Computed values

ordered Ga1.5Al0.5NAs (space group Pm)
functional: PET-OMat-S (machine-learned potential)
V/N: 16.8 Å³ per atom

Ba2ZnHgO4 (space group P2/m)
functional: GGA-PBEsol
a-axis lattice constant: 6.666 Å
b lattice parameter: 4.088 Å
cell parameter along the c axis: 7.085 Å
crystallographic density D_x: 5.556 g cm⁻³
average nearest-neighbor distance: 2.053 Å
β (conventional cell): 110.6 degrees

Sc2PSe (space group Pmmn)
functional: HSE
Debye temperature from elastic constants: 476.8 K

ordered Mo0.5W0.5Pt2Si3 (space group Pm), biaxial ε_∥ = -3%, (001) plane
functional: HSE
calculated bandgap energy: 0.00 eV